Task: estimate the MACE-MPA-0 (machine-learned potential) result for GaPtCoTi [I-4m2].
Answer: shear modulus (Hill average) 65.88 GPa, Young's modulus (Hill average) 176.6 GPa, elastic constant C11 247.2 GPa, elastic constant C12 154.3 GPa, elastic constant C13 157.7 GPa and elastic constant C33 223.3 GPa